HSE06@PBE predicts that RbAu [Pm-3m] has a calculated band gap of 0.5 eV. PBE+U predicts that monoclinic Cu₂Bi₂Cr₂O₉ [P2₁/c] has a lattice constant a of 5.957 Å, a lattice constant b of 9.333 Å, a lattice constant c of 7.999 Å and a β of the conventional cell of 90.50 °. DFT (PBE) predicts that trigonal InAl₂Sb₃ [P3m1] has an elastic constant C33 of 90.04 GPa, an elastic constant C44 of 22.71 GPa, a Poisson's ratio (Hill average) of 0.262, a Vickers hardness (empirical estimate) of 3.875 GPa, a longitudinal speed of sound in a polycrystal of 4.149 km/s and a transverse speed of sound in a polycrystal of 2.355 km/s. PBE+D3(BJ) gives rhombohedral MgZnSn₂O₆ [R3] (-2.4% biaxial strain in the (0001) plane) a calculated band gap of 1.9 eV. DFT (PBE) gives monoclinic BiPTa₂O₄S₄ [Cm] a formation energy of -1.4 eV/atom. PBE+D3(BJ) gives monoclinic In₃Se₂S [Cm] (+2% biaxial strain in the (100) plane) an electron effective mass of 0.09 m_e. r2SCAN meta-GGA gives trigonal GeSn₂C₃ [P3m1] (at 4 GPa) a density of states within about 0.2 eV of the Fermi level of 0.239 states/eV per atom. DFT (PBEsol) predicts that tetragonal MnFeGe₄ [I422] (+2% biaxial strain in the (100) plane) has a lattice constant c of 5.001 Å, a density of 7.712 g/cm³, a mean distance to the nearest neighbour of 2.522 Å, a shortest distance from Ge to its first shell of neighbours of 2.532 Å, a longest distance from Ge to its first shell of neighbours of 3.176 Å and a strain normal to the (100) plane of -0.853 %. DFT (PBE) gives B2 ZrRu [Pm-3m] a density of states within about 0.2 eV of the Fermi level of 0.319 states/eV per atom, a mean Fermi velocity of 6.569 10⁵ m/s, a shear modulus (Hill average) of 84.64 GPa, a Young's modulus (Hill average) of 221.0 GPa, an elastic constant C11 of 342.0 GPa and an elastic constant C12 of 112.6 GPa. DFT (PBEsol) gives Hg6S3Te2Se [P31m] (on the lattice of Cd6S3Te2Se) a calculated band gap of 0.0 eV. DFT (PBEsol) gives rhombohedral Cd₄Rh₂HgSi [R3m] a calculated band gap of 0.0 eV. In the lab, InGaZnO4 (R-3m) shows a band gap of 3.5 eV (single crystal). HSE06@PBE gives orthorhombic IGZO [Imma] a calculated smallest direct gap of 3.254 eV. PET-OMat-S (machine-learned potential) gives SnSi5Ge6 [Pm] a shear modulus (Hill average) of 46.05 GPa, a Young's modulus (Hill average) of 111.9 GPa, a Poisson's ratio (Hill average) of 0.215, a Vickers hardness (empirical estimate) of 6.954 GPa, a longitudinal speed of sound in a polycrystal of 5.518 km/s and a transverse speed of sound in a polycrystal of 3.327 km/s. MACE-MPA-0 (machine-learned potential) gives monoclinic Y₂TaNbO₈ [C2] (+0.75% biaxial strain in the (010) plane) an energy relative to the unstrained cell of 1.363 meV/atom and a mean in-plane stress, positive in tension of 2.261 GPa. DFT-LDA predicts that NbTaCSi [R3m] (on the lattice of ZrTaCSi) has a density of states within about 0.2 eV of the Fermi level of 0.691 states/eV per atom and a mean Fermi velocity of 4.838 10⁵ m/s. MACE-MPA-0 (machine-learned potential) gives Nb4WC5 [R-3m] a formation energy of -0.4 eV/atom. DFT (PBEsol) gives rhombohedral Yb₂RbTlS₂Se₂ [R3m] (-3.6% biaxial strain in the (0001) plane, other dimensions held) a calculated band gap of 0.0 eV. When TiS2 (P-3m1) is measured, the formation enthalpy is -1.4064 eV/atom (A (low-temperature solid), 298 K). PET-OMAD-S (machine-learned potential) gives TiS2 [P-3m1] (remark: doubtful: it includes the strain energy of another functional's geometry) a formation energy of -1.4 eV/atom. r²SCAN+rVV10 gives ZrCu5 [F-43m] a density of states within about 0.2 eV of the Fermi level of 0.533 states/eV per atom. DFT-LDA predicts that hexagonal MoAg [P-6m2] has a density of 10.91 g/cm³, a mean distance to the nearest neighbour of 2.720 Å, a lattice constant a of 2.720 Å, a lattice constant c of 4.840 Å and a mean distance from the Ag site to its 12 nearest neighbours of 2.802 Å. DFT (PBE) gives CuAlTe2 [R3m] a density of states within about 0.2 eV of the Fermi level of 0.101 states/eV per atom. DFT (PBE) gives tetragonal Si₂CGe [P-4m2] (-2% biaxial strain in the (001) plane) (remark: without LO-TO splitting) a highest zone-center phonon of 634 cm-1. PET-MAD-S 1.6 (machine-learned potential) gives L12 LaPd₃ a longitudinal speed of sound in a polycrystal of 3.989 km/s, a transverse speed of sound in a polycrystal of 2.062 km/s and an elastic Debye temperature of 259.9 K. HSE06@PBE gives a nanosheet of HfZrS₄ (+1.2% uniaxial strain along a shortest lattice vector) an ionization potential of 7.0 eV.